LAK on r2SCAN geometries predicts that an O atom (bonded to 4 In; 3.99 Å from the defect) at an O vacancy (charge 0; the missing O was bonded to 4 In; nearest metals In at 2.0 Å, In at 2.1 Å, In at 2.3 Å, In at 2.4 Å and In at 3.5 Å) in amorphous In-Zn oxide (In:Zn = 5:1) (remark: such values missed their lab check; a learned potential made the glass; it may ionize in a larger cell) has a ¹⁷O NMR quadrupolar coupling parameter C_Q of -0.99 MHz. r²SCAN predicts that an O atom (bonded to 1 In, 1 Ga and 1 Zn; 3.97 Å from the defect) at an O vacancy holding one H (charge +1; as H on metal; the missing O was bonded to 2 In, 1 Ga and 1 Zn; nearest metals In at 2.0 Å, Zn at 2.1 Å, Ga at 2.2 Å, In at 2.8 Å and Zn at 3.2 Å) in amorphous InGaZnO4 (remark: such values missed their lab check; a learned potential made the glass) has a ¹⁷O NMR quadrupolar coupling parameter C_Q of 4.28 MHz and an electric field gradient asymmetry parameter of 0.76. r²SCAN predicts that an O atom (bonded to 1 Ga and 3 Zn; 3.55 Å from the defect) at interstitial H (charge +1; as a hydroxyl; nearest metals Zn at 2.5 Å, Zn at 2.6 Å, Zn at 2.6 Å, Zn at 2.9 Å and Zn at 3.0 Å) in amorphous multicomponent oxide with In, Ga and Zn cations in a mole ratio of 1:1:2 (remark: such values missed their lab check; a learned potential made the glass; includes a lasting rearrangement of the glass) has a ¹⁷O NMR quadrupolar coupling parameter C_Q of -1.56 MHz and an electric field gradient asymmetry parameter of 0.68. LAK on r2SCAN geometries predicts that an O atom (bonded to 2 In and 2 Zn; 3.75 Å from the defect) at interstitial H (charge -1; as a hydroxyl; nearest metals Ga at 2.4 Å, Zn at 2.5 Å, Ga at 2.8 Å, Ga at 2.9 Å and In at 3.0 Å) in amorphous multicomponent oxide with In, Ga and Zn cations in a mole ratio of 4:2:3 (remark: such values missed their lab check; a learned potential made the glass; it may ionize in a larger cell; metals trap two of the electrons, and in HSE06 such forms are almost never as stable as charge +1; includes a lasting rearrangement of the glass) has a ¹⁷O NMR quadrupolar coupling parameter C_Q of 2.29 MHz. HSE06 on r2SCAN geometries predicts that an O atom (bonded to 1 Ga and 3 Zn; 2.99 Å from the defect) at an O vacancy holding one H (charge -1; as H on metal; the missing O was bonded to 1 In, 1 Ga and 2 Zn; nearest metals Ga at 1.5 Å, In at 1.9 Å, Zn at 2.2 Å, In at 3.0 Å and In at 3.6 Å) in amorphous multicomponent oxide with In, Ga and Zn cations in a mole ratio of 2:1:2 (remark: such values missed their lab check; a learned potential made the glass; metals trap two of the electrons, and in HSE06 such forms are almost never as stable as charge +1) has a ¹⁷O NMR quadrupolar coupling parameter C_Q of -4.02 MHz. HSE06 on r2SCAN geometries predicts that an O atom (bonded to 1 In and 2 Ga; 2.67 Å from the defect) at an O vacancy (charge +2; the missing O was bonded to 2 In and 1 Ga; nearest metals In at 2.3 Å, In at 2.4 Å, Ga at 2.6 Å, Zn at 3.4 Å and Ga at 3.5 Å) in amorphous multicomponent oxide with In, Ga and Zn cations in a mole ratio of 3:1:2 (remark: such values missed their lab check; a learned potential made the glass) has a ¹⁷O NMR quadrupolar coupling parameter C_Q of 3.37 MHz. r²SCAN predicts that an O atom (bonded to 3 In at 2.05 to 2.07 Å) in amorphous multicomponent oxide with In, Ga and Zn cations in a mole ratio of 4:1:1 (defect-free quenched configuration #4) (remark: such values missed their lab check; a learned potential made the glass) has a ¹⁷O NMR quadrupolar coupling parameter C_Q of 6.04 MHz and an electric field gradient asymmetry parameter of 0.33. LAK on r2SCAN geometries predicts that an O atom (bonded to 2 In and 2 Zn; 2.83 Å from the defect) at interstitial H (charge -1; as a hydroxyl; nearest metals Ga at 2.3 Å, Zn at 2.5 Å, In at 2.7 Å, In at 2.8 Å and Zn at 2.8 Å) in amorphous multicomponent oxide with In, Ga and Zn cations in a mole ratio of 2:1:1 (remark: such values missed their lab check; a learned potential made the glass; it may ionize in a larger cell; metals trap two of the electrons, and in HSE06 such forms are almost never as stable as charge +1; includes a lasting rearrangement of the glass) has a ¹⁷O NMR quadrupolar coupling parameter C_Q of -2.15 MHz. LAK on r2SCAN geometries predicts that an O atom (bonded to 3 In; 3.79 Å from the defect) at an O vacancy holding two H (charge +2; as one H on metal and a hydroxyl; the missing O was bonded to 2 In and 1 Zn; nearest metals Zn at 1.9 Å, In at 2.0 Å, In at 2.3 Å, In at 3.2 Å and In at 3.4 Å) in indium zinc oxide (amorphous, 1 In per 1 Zn) (remark: such values missed their lab check; a learned potential made the glass) has a ¹⁷O NMR quadrupolar coupling parameter C_Q of 4.95 MHz. LAK on r2SCAN geometries predicts that an O atom (bonded to 4 In at 2.09 to 2.38 Å) in amorphous multicomponent oxide with In, Ga and Zn cations in a mole ratio of 10:1:1 (defect-free quenched configuration #4) (remark: such values missed their lab check; a learned potential made the glass) has a ¹⁷O NMR quadrupolar coupling parameter C_Q of -1.31 MHz. LAK on r2SCAN geometries predicts that an O atom (bonded to 2 In and 1 Ga; to 3 In and 1 Ga without the defect; 2.74 Å from the defect) at an O vacancy holding two H (charge +2; as one H on metal and a hydroxyl; the missing O was bonded to 2 In and 2 Ga; nearest metals Ga at 2.0 Å, In at 2.2 Å, Ga at 2.2 Å, In at 2.7 Å and Ga at 3.4 Å) in amorphous In-Ga oxide (In:Ga = 3:1) (remark: such values missed their lab check; a learned potential made the glass) has a ¹⁷O NMR quadrupolar coupling parameter C_Q of -4.42 MHz. r²SCAN predicts that an O atom (bonded to 3 Ga at 1.82 to 2.00 Å) in Ga$_{2}$O$_{3}$ (amorphous) (defect-free quenched configuration #2) (remark: such values missed their lab check; a learned potential made the glass) has a ¹⁷O NMR quadrupolar coupling parameter C_Q of 5.92 MHz and an electric field gradient asymmetry parameter of 0.21. r²SCAN predicts that an O atom (bonded to 3 Ga at 1.85 to 1.89 Å) in gallium zinc oxide (amorphous, 5 Ga per 1 Zn) (defect-free quenched configuration #1) (remark: such values missed their lab check; a learned potential made the glass) has a ¹⁷O NMR quadrupolar coupling parameter C_Q of 5.42 MHz and an electric field gradient asymmetry parameter of 0.27. HSE06 on r2SCAN geometries gives an O atom (bonded to 2 Ga and 1 Zn; 2.74 Å from the defect) at an O vacancy (charge 0; the missing O was bonded to 1 Ga and 3 Zn; nearest metals Ga at 1.6 Å, Zn at 1.6 Å, Zn at 1.9 Å, Zn at 2.5 Å and Zn at 3.3 Å) in amorphous multicomponent oxide with In, Ga and Zn cations in a mole ratio of 1:3:6 (remark: such values missed their lab check; a learned potential made the glass; the sign means little, as η is near 1) a ¹⁷O NMR quadrupolar coupling parameter C_Q of 4.79 MHz. r²SCAN predicts that an O atom (bonded to 1 In and 2 Ga; 3.03 Å from the defect) at interstitial H (charge +1; as a hydroxyl; nearest metals In at 2.6 Å, In at 2.6 Å, In at 3.0 Å, Ga at 3.2 Å and In at 3.8 Å) in amorphous multicomponent oxide with In, Ga and Zn cations in a mole ratio of 3:1:1 (remark: such values missed their lab check; a learned potential made the glass) has a ¹⁷O NMR quadrupolar coupling parameter C_Q of 4.87 MHz and an electric field gradient asymmetry parameter of 0.56. r2SCAN with semicore states gives an O atom (bonded to 4 In at 2.13 to 2.24 Å) in amorphous In-Zn oxide (In:Zn = 2:1) (defect-free, quenched sample 2) (remark: such values missed their lab check; a learned potential made the glass) a ¹⁷O NMR quadrupolar coupling parameter C_Q of 2.11 MHz.